First-principles data

r²SCAN+rVV10 predicts that a surface Ta atom (bonded to 10 Ta, and to N and 2 F of the adsorbate; 0.2 Å above the adsorbate-free surface's top heavy atom) beside reacted NF3 (split into N (on Ta) and 3 × F (on Ta)) on pristine Ta(110) (at a coverage of 0.81/nm²) (remark: other products may be lower) has a shortest Ta-Ta bond distance of 2.79 Å, a Ta-Ta bond length (max) of 3.96 Å, a d(Ta–N_ads) of 1.98 Å, a shortest Ta–F bond length to the adsorbate of 2.14 Å and a largest Ta(surface)–F(adsorbate) bond distance of 2.17 Å.